Ba2Pd4Sn3Ge (P-4m2) / DFT (r2SCAN) / barium 5d density of states at the Fermi energy per eV per barium atom 0.53 / palladium 4d density of states at the Fermi energy per eV per palladium atom 0.27 / tin 5s density of states at the Fermi energy per eV per tin atom 0.052 / tin 5p density of states at the Fermi energy per eV per tin atom 0.70 / germanium 4s density of states at the Fermi energy per eV per germanium atom 0.053 / germanium 4p density of states at the Fermi energy per eV per germanium atom 0.55
AlCuPdCa (R3m) / DFT (r2SCAN) / calcium 3d density of states at the Fermi energy per eV per calcium atom 0.30 / palladium 4d density of states at the Fermi energy per eV per palladium atom 0.19 / copper 3d density of states at the Fermi energy per eV per copper atom 0.10 / aluminum 3p density of states at the Fermi energy per eV per aluminum atom 0.88
Y2PdSi3 (Fmmm) / DFT (r2SCAN) / yttrium 4d density of states at the Fermi energy per eV per yttrium atom 0.85 / palladium 4d density of states at the Fermi energy per eV per palladium atom 0.18 / silicon 3p density of states at the Fermi energy per eV per silicon atom 0.17
Y5Sc4Pd4 (I4/m) / DFT (r2SCAN) / yttrium 4d density of states at the Fermi energy per eV per yttrium atom 1.15 / scandium 3d density of states at the Fermi energy per eV per scandium atom 1.14 / palladium 4d density of states at the Fermi energy per eV per palladium atom 0.11